Simulation summary

According to DFT-r2SCAN, a Zn atom (bonded to 4 O; 3.69 Å from the defect) at an O vacancy (charge 0; the missing O was bonded to 2 In and 3 Zn; nearest metals Zn at 1.7 Å, In at 2.0 Å, Zn at 2.2 Å, Zn at 2.6 Å and In at 2.6 Å) in amorphous In-Zn oxide (In:Zn = 1:1) (remark: not checked against measurements; a learned potential made the glass; with the core hole its sign may differ) has a Zn 1s XPS binding energy shift (initial-state approximation) referenced to the mean of all Zn sites in the defect-free film of -0.14 eV and an initial-state Zn 1s core-level shift (CLS) from the same atom's binding energy in the pristine structure of -0.04 eV.
According to DFT-r2SCAN, a Zn atom (bonded to 4 O; to 5 O without the defect; 2.17 Å from the defect) at an O vacancy (charge +2; the missing O was bonded to 2 Ga and 1 Zn; nearest metals Ga at 1.9 Å, Ga at 2.0 Å, Zn at 2.2 Å, Zn at 3.1 Å and Ga at 3.2 Å) in amorphous Ga-Zn oxide (Ga:Zn = 1:1) (remark: not checked against measurements; a learned potential made the glass; without the cell's charged background, about 0.2 eV higher per unit of positive charge; with the core hole its sign may differ) has a Zn 1s XPS binding energy shift (initial-state approximation) referenced to the mean of all Zn sites in the defect-free film of 0.09 eV and an initial-state Zn 1s core-level shift (CLS) from the same atom's binding energy in the pristine structure of 0.69 eV.
According to DFT-r2SCAN, a Zn atom (bonded to 4 O; 3.45 Å from the defect) at an O vacancy holding one H (charge -1; as H on metal; the missing O was bonded to 2 In, 1 Ga and 1 Zn; nearest metals In at 2.0 Å, Zn at 2.0 Å, Ga at 2.5 Å, In at 2.6 Å and Zn at 3.1 Å) in In-Ga-Zn oxide (amorphous, 1:3:6 metal atomic ratio) (remark: not checked against measurements; a learned potential made the glass; the structure isn't a minimum in HSE06; metals trap two of the electrons, and in HSE06 such forms are almost never as stable as charge +1; includes a lasting rearrangement of the glass; without the cell's charged background, about 0.2 eV higher per unit of positive charge; with the core hole its sign may differ) has a Zn 1s XPS binding energy shift (initial-state approximation) referenced to the mean of all Zn sites in the defect-free film of 0.42 eV and an initial-state Zn 1s core-level shift (CLS) from the same atom's binding energy in the pristine structure of 0.19 eV.
At the DFT-r2SCAN level, a Zn atom (bonded to 4 O; 3.13 Å from the defect) at an O vacancy (charge +2; the missing O was bonded to 4 Zn; nearest metals Zn at 1.7 Å, Zn at 2.1 Å, Zn at 2.9 Å, Zn at 2.9 Å and Zn at 3.0 Å) in a-InZnO (In:Zn = 1:5) (remark: not checked against measurements; a learned potential made the glass; without the cell's charged background, about 0.2 eV higher per unit of positive charge; with the core hole its sign may differ) shows a Zn 1s XPS binding energy shift (initial-state approximation) referenced to the mean of all Zn sites in the defect-free film of -0.05 eV and an initial-state Zn 1s core-level shift (CLS) from the same atom's binding energy in the pristine structure of 0.06 eV.